1. tantalum manganese silicide (Ta2Mn3Si) (space group P6_3/mmc): DFT-r2SCAN ΔE_f -0.35 eV atom⁻¹